the reaction SiCl3OH* → SiCl3* + OH* on Si-terminated tetragonal WSi2(112) precovered with 12.9 O per nm², 1.24 nm² cell by optB88-vdW//rev-vdW-DF2 (remark: the same calculation in rev-vdW-DF2 missed its lab check on clean surfaces' barriers; the surface itself rearranges; the layer rearranges into a higher form than its reference, and a lower one may exist; may include a further rebuilding of the surface; only an estimate, as no saddle converged) => reverse activation barrier from the separately adsorbed products 1.98 eV
antipolar Pbca phase of ZrO2 with Sr and W substituted on 6.25% and 6.25% of the cation sites, respectively, fully relaxed, single Zr28Sr2W2O64 SQS by r2SCAN meta-GGA (remark: not checked against measurements) => E − E_Pca2_1 -7.9 meV per formula unit
amorphous 1:3:6 indium-gallium-zinc oxide, Zn atom (neighbours O at 2.00, 2.04 and 2.10 Å; H at 1.64 Å; nearest metal Zn at 2.62 Å; 1.64 Å from the defect) at interstitial H (charge -1; as H on metal; nearest metals Zn at 1.6 Å, Zn at 1.7 Å, Zn at 2.9 Å, Zn at 3.1 Å and Zn at 3.2 Å) by LAK on r2SCAN geometries (remark: such values missed their lab check; a learned potential made the glass; usually not the lowest form at this charge; includes a lasting rearrangement of the glass) => C_Q (e²qQ/h) of ⁶⁷Zn -25.9 MHz, electric-field-gradient (EFG) asymmetry η 0.75
amorphous ZnSnO3 network, reaction Zn-O + H2O → Zn-OH + H-O of one molecule with one Zn-O bond, lowest value found among bonds of this type by rev-vdW-DF2 on r2SCAN+rVV10 geometries (remark: the same calculation in r2SCAN+rVV10 missed its lab check on reaction energies; a learned potential made the glass; the search is unsure in glasses with a metal; the attacked bond doesn't fully break) => Δ_rE relative to the infinitely separated molecule and glass, negative if exoergic -0.20 eV
the reaction MoCp2Cl2* + H* → MoCpCl2* + CpH* on Mo(110) by harmonic transition-state theory on rev-vdW-DF2 (remark: this method missed its lab check on barriers; the barrier may be far too high, as the path may not begin at the reactant's lowest pose; only an estimate, as no saddle converged; further bonds break past the saddle) => log10 of the forward rate constant in site⁻¹ s⁻¹ at 200 °C and unit coverages 1.7, log10 of the forward rate constant in site⁻¹ s⁻¹ at 300 °C and unit coverages 3.7, log10 of the forward rate constant in site⁻¹ s⁻¹ at 400 °C and unit coverages 5.1, log10 of the backward rate constant in site⁻¹ s⁻¹ at 300 °C and unit coverages -14.7
a free-standing (001) film of 6 cation layers cut from monoclinic (P21/c) Hf0.5Zr0.5O2, Hf and Zr in alternate planes, 2×1 cell, bare, doped with 2 Nd for Hf and 1 O vacancy per 53 Å² cell, dopants in the second cation layer at the face with the lower vacuum level before doping by r2SCAN on r2SCAN+rVV10 geometries (remark: not checked against measurements; the doped film is only metastable; includes a move of the O vacancy to the surface) => Nd dopant solution energy vs. hexagonal Nd2O3 taken in and monoclinic HfO2 expelled 0.479 eV per Nd, change in the vacuum-level step ΔE_vac due to doping (high-E_vac minus low-E_vac surface, labeled before doping) 1.36 eV
hydroxylated monoclinic (-111) HfO2 with surface densities of 2.3 × 10¹⁴ cm⁻² terminal OH, 2.3 × 10¹⁴ cm⁻² bridging OH and 2.3 × 10¹⁴ cm⁻² H2O, O atom (bonded to Ru; one of 2 alike) of intact adsorbed RuO4, adsorbed at an areal density of 0.76/nm² by r2SCAN ΔSCF on r2SCAN+rVV10 geometries (remark: its lab check passed, but had no case like this; a bond of the surface opens) => ΔBE_initial(O 1s) vs. substrate peak 2.55 eV
wurtzite ZnO (P63mc), Cu on Zn's site next to Mg on Zn's site, charge +1, spin 1, about C1 symmetry, nucleus: O with 1 Cu at 1.89 Å, 1 Mg at 1.97 Å and 2 Zn at 2.03 to 2.04 Å, 1.89 Å from the atom with the most spin by DD-PBE0 on HSE06 geometries => isotropic part of the ¹⁷O hyperfine tensor -11.1 MHz, anisotropic ¹⁷O hyperfine coupling constant b (A∥ = a + 2b) -9.84 MHz, N↑ − N↓ in the atom's Voronoi cell 0.160 electrons
Si dangling bond back-bonded to three O atoms near the SiO2/Si(110) interface, 4.3 Å into the amorphous SiO2 from interface 2, total charge 0, reaction: Si-H + H2O → Si-OH + H2 by r2SCAN + transition-state theory with a kT/h prefactor (remark: one path at one site in one model; may include a change elsewhere in the stack; the reactants have a lower arrangement; not checked against measurements) => log10 of the zero-point-energy-corrected forward reaction frequency in Hz (s⁻¹) at 125 °C 3.9, log10 of the zero-point-energy-corrected forward reaction frequency in Hz (s⁻¹) at 400 °C 7.8
h-boron nitride (P6_3/mmc), complex formed by a boron antisite on the nitrogen site and a carbon substitutional on nitrogen, at the measured lattice, charge 0, spin 1/2, about C1 symmetry, nucleus: B with 2 N at 1.45 to 1.48 Å and 1 C at 1.61 Å, 3.36 Å from the atom with the most spin by HSE06 hybrid DFT (remark: in a test radical the isotropic part was over 25% off the all-electron value) => smallest-magnitude ¹¹B A-tensor principal component 27.3 MHz, ¹¹B principal hyperfine component A_2 (intermediate in magnitude) 27.9 MHz, ¹¹B principal hyperfine component A_zz (largest in magnitude) 38.7 MHz, core spin-polarisation contribution to the ¹¹B Fermi contact term -2.51 MHz
amorphous GeO2 network, one H2 molecule, at one cell's bottleneck, in a ring of 7 Ge and 7 O atoms, centred 2.31 Å from the nearest atom of the undisturbed glass, closest contact H to O 2.49 Å by r2SCAN+rVV10 (remark: a learned potential made the glass; one of the path's saddles is unconfirmed, so the barrier may be too low) => jump length across the barrier 5.7 angstrom, max net atomic shift over the hop (glass atoms only) 0.0 angstrom, E_m of that single hop from its higher-energy site (coarser settings) 0.23 eV, hopping barrier for that one jump from its deeper minimum, using coarser settings 0.24 eV
bare Si(100), with buckled dimers (p(2×2)), C atom (in C4H10N; bonded to 3 H and C; one of 2 alike) of reacted SiH2(NEt2)2 (split into C4H12NSi (on Si) and C4H10N (on Si)), coverage 0.42 per nm² by HSE06 ΔSCF on r2SCAN+rVV10 geometries (remark: its lab check passed, but had no case like this; other products may be lower) => E_B(C 1s) (adsorbate-free surface E_vac = 0, calibrated to one experimental line) 289.47 eV
Si0.5Ge0.5(100) with OH at each dimer's Si site and H at its Ge site, arranged on alternate sides of the dimer row, band of the Si-O stretch of OH bonded to Si (mixed with the bend of OH bonded to Si; motion of the slab's own bonds; the higher in wavenumber of 2 such; 2 modes per cell) at the reacting site before the step O-H* + MoO2Cl2 → O-MoO2Cl* + HCl, A_cell = 1.2 nm² by DFT (PBEsol) (remark: one random arrangement of the alloy) => avg. bond length (stretching bonds) 1.670 angstrom
hydroxylated α-Al2O3(0001) surface with 15.3 nm⁻² of bridging OH, reaction OH* + N2H4 → NHNH2* + H2O (surface group's replacement), lateral cell size 1.37 nm² by transition-state theory on r2SCAN+rVV10 (remark: not checked against measurements; a higher saddle may lie on the way; the product isn't quite the equation's; the products lie above the transition state) => log10 of the rate constant (s⁻¹) for reaction from the adsorbed state at 100 °C -26.0, log10 of the rate constant (s⁻¹) for reaction from the adsorbed state at 200 °C -17.6, log10 of the rate constant (s⁻¹) for reaction from the adsorbed state at 300 °C -12.2, log10 of the rate constant (s⁻¹) for reaction from the adsorbed state at 400 °C -8.3
splitting of CH3OH* into CH3* and OH* on the (211) face of iridium with preadsorbed fluorine at 12.8 × 10¹⁴ cm⁻², lateral cell area: 1.09 nm² by harmonic transition-state theory on rev-vdW-DF2 (remark: this method missed its lab check on clean surfaces' barriers; the layer rearranges into a higher form than its reference, and a lower one may exist; the barrier may be far too high, as the path may not begin at the reactant's lowest pose) => log10 of the backward rate constant in site⁻¹ s⁻¹ at 300 °C and unit coverages 4.9
the aqueous oxidation of the Ge-Ge bond of Ge(SiH3)2(OH)-GeH3 (a cluster model of SiGe) by peracetic acid, 3 further explicit waters, etchant at 1 mol/L, one-step oxidation by ωB97M-V/SMD//B3LYP-D4 (remark: this method missed its lab check; ωB97M-V's barriers for Ge and SiGe are far above those from measured etch rates) => in vacuo electronic energy contribution to the free energy of activation at 25 °C 47.0 kJ mol⁻¹, ZPE contribution to ΔG‡ at 25 °C 2.2 kJ mol⁻¹, thermal enthalpy part of the Gibbs energy barrier at 25 °C -0.8 kJ mol⁻¹